DFT results

zincblende gallium(III) arsenide (F-43m), interstitial chromium atom (Cr<sub>i</sub>), lowest-energy structure on the migration pathway by GGA-PBEsol (remark: the same calculation in r2SCAN missed its lab check) → isotropic elastic dipole in charge state +1 with the Fermi level at the VBM (positive for lattice expansion) 5.2 eV
zincblende gallium(III) phosphide, phosphorus-site sulfur (S<sub>P</sub>), most stable configuration of each charge state by r²SCAN (remark: not checked against measurements) → isotropic elastic dipole in charge state +1 with the Fermi level at the VBM (positive for lattice expansion) 1.3 eV